Computed values

Crystal & Case & Functional & Remark & Combined infrared band strength of their stretches prior to the step, for polarisation normal to the surface [km/mol] \\
\hline
(2×1) Si(001) with H termination everywhere else & cell's unreacted Si-H bonds (14, held in place) around the step Cl* + H* → HCl(g) (with one atom from each of two neighbouring top atoms that aren't dimerised (SiH-Cl and GeH-H); each site atom also has an outer H), cell area 2.4 nm² & PBEsol Born charges & not checked against measurements; rough, from few k-points & 168 \\